DFT results

r²SCAN predicts that Rb2Pd3S4 (rubidium palladium sulfide) (No. 69) has a rms displacement along one axis at 298 K (Rb) of 0.178 Å, a rms displacement along one axis at 298 K (Pd) of 0.130 Å and a rms displacement along one axis at 298 K (S) of 0.141 Å.
r²SCAN gives GaSnIrS2 (Cm) an elastic constant (C11) of 206 GPa, an elastic constant (C12) of 60.1 GPa, an elastic constant (C13) of 72.5 GPa, an elastic constant (C22) of 171 GPa, an elastic constant (C23) of 69.6 GPa and an elastic constant (C33) of 153 GPa.